We ran SCAN on Ta2BaLi2O7 (space group I4/mmm, tetragonal) (-0.75% [110] uniaxial strain) and found that its direction-averaged hole mass m_h (harmonic mean) is 1.446 m₀.
When ordered In0.5GaAl0.5O3 (space group R3, rhombohedral) ((0001) plane strained biaxially by +1%, remaining dimensions unchanged) is calculated with PBE (remark: doubtful), the direction-averaged hole mass m_h (harmonic mean) is 1.764 m₀.
We ran PBE+D3(BJ) on antifluorite Li2Te and found that its direction-averaged hole mass m_h (harmonic mean) is 0.446 m₀, its VRH shear modulus G is 19.92 GPa, its Young's modulus (Voigt–Reuss–Hill average) is 48.96 GPa, its elastic constant C11 is 51.15 GPa and its elastic constant C12 is 19.56 GPa.
We ran PBE on NaGeNO (space group Pca21, orthorhombic) (shear strain of +3% between the [001] and [010] directions) (remark: doubtful) and found that its direction-averaged hole mass m_h (harmonic mean) is 3.073 m₀.
We ran PBEsol on ordered Cd0.5Zn0.5S0.2Te0.8 (space group Cm, monoclinic) (+2% (100) biaxial strain) and found that its direction-averaged hole mass m_h (harmonic mean) is 0.181 m₀, its strain energy per atom is 6.080 meV atom⁻¹ and its mean biaxial stress (tension positive) is 1.640 GPa.
We ran PBEsol on B3Al5N8 (space group Cm, monoclinic) and found that its direction-averaged hole mass m_h (harmonic mean) is 0.885 m₀.
We ran mBJ+SOC on ordered Sn0.25Si0.75C (space group P-43m, cubic) (-1% (111) biaxial strain) and found that its direction-averaged hole mass m_h (harmonic mean) is 0.782 m₀.
When Pb3SnTe4 (space group P4/mmm) is calculated with PBE, the direction-averaged hole mass m_h (harmonic mean) is 0.091 m₀.